Computed values

Formula, Symmetry, Case, Method, Remark, Surface energy γ [J/m2], measured
Mn2CdSi(110), "P4/mmm, #123", 7.7 Å thick, PBE, doubtful: it includes the strain energy of another functional's geometry, 1.15, -
CuZnSTe(11-20), "R3m, #160", 5.7 Å thick, PBEsol, -, 0.53, -
LaNiSi(100), "I4_1md, #109", 10.5 Å thick, r²SCAN, -, 1.38, -
silicon(IV) oxide(100), "I4_1/amd, #141", 5.3 Å thick, PBE+D3, doubtful: it includes the strain energy of another functional's geometry, 1.47, SiO2 (phase not stated): mean surface energy = 0.287 J/m² (surface free energy in vacuo)
GaAl2AsSb2(010), "Imm2, #44", 6.4 Å thick, PET-MAD-S 1.6 (machine-learned potential), -, 0.70, -
hcp aluminium(11-20), "P6_3/mmc, #194", 4.3 Å thick, EAM (force field), -, 1.03, Al (Fm-3m): mean surface energy = 0.98 J/m² (crystal-vapor)
Sr2Pt2Cd(100), "Immm, #71", 9.1 Å thick, PBE, -, 0.71, -
LaYO3, P-3m1, "(11-20) surface, 3.8 Å film", PBE, doubtful: it includes the strain energy of another functional's geometry, 1.01, -
RuIr(11-20), "P-6m2, #187", 9.5 Å thick, LDA, doubtful: it includes the strain energy of another functional's geometry, 3.92, -
Li2ZnGe(110), "F-43m, #216", 4.3 Å thick, MACE-MPA-0 (machine-learned potential), -, 0.62, -
Ni2Cu3(001), "C2/m, #12", 12.1 Å thick, PBE, -, 2.25, -
RhAuPb4, I422, "(100) surface, 7.1 Å film", PBE, -, 0.35, -
Sr2CuO4(001), "I4/mmm, #139", 18.1 Å thick, LDA, -, 0.70, -
rock-salt lithium chloride(001), -, 7.7 Å thick, PET-OMAD-S+D3(BJ) (machine-learned potential), -, 0.40, -
TiSnS4, Imma, "(110) surface, 10.2 Å film", PBEsol, doubtful: it includes the strain energy of another functional's geometry, 0.33, -
CuTlSe2(110), "I-42d, #122", 6.2 Å thick, r²SCAN, doubtful: it includes the strain energy of another functional's geometry, 0.36, -
ordered W0.25Mo0.75(010), "Cmmm, #65", 8.9 Å thick, LDA, doubtful: it includes the strain energy of another functional's geometry, 3.31, -
wulfenite (lead molybdenum oxide), "I4_1/a, #88", "(001) face, 9.0 Å thick", PBE, doubtful: it includes the strain energy of another functional's geometry, 0.31, -
ordered Hf0.5Zr0.5O2(100), "P2_1, #4", 10.1 Å thick, AM05, -, 1.81, -
In2NP(11-20), "P3m1, #156", 7.8 Å thick, r2SCAN+D3(BJ), doubtful: it includes the strain energy of another functional's geometry, 0.63, -
GaAlNAs(11-20), "R3m, #160", 7.0 Å thick, PBEsol, -, 0.23, -
CrB-type ZrPt(001), -, 10.7 Å thick, CHGNet 0.3.0 (machine-learned potential), -, 1.05, -
InGaS3(110), "C2/m, #12", 11.0 Å thick, r²SCAN, -, 0.69, -
MgZn2O3(010), "Imm2, #44", 19.4 Å thick, SevenNet-0 (machine-learned potential), -, 0.92, -
Ba4HgCdSn2(10-10), "R-3m, #166", 6.9 Å thick, PBE, -, 0.49, -
molybdenum hemicarbide(010), "Pbcn, #60", 6.1 Å thick, SevenNet-l3i5 (machine-learned potential), -, 2.90, -
Ti2Ag(001), "I4/mmm, #139", 6.0 Å thick, PBE, -, 2.73, -
Cu3Al, Pmmn, "(100) surface, 6.4 Å film", PBE, -, 1.28, -
ordered Ga0.5Al0.5N(11-20), "P3m1, #156", 9.4 Å thick, PBEsol, doubtful: it includes the strain energy of another functional's geometry, 2.16, -
vacancy-ordered double perovskite rubidium hexabromostannate(IV), -, "(111) face, 18.4 Å thick", PW91, doubtful: it includes the strain energy of another functional's geometry, 0.09, -
MnP-type zirconium monotelluride(100), -, 11.1 Å thick, PET-MAD-S 1.6 (machine-learned potential), -, 1.29, -
Y3Ru, Pnma, "(010) surface, 9.1 Å film", PW91, doubtful: it includes the strain energy of another functional's geometry, 1.10, -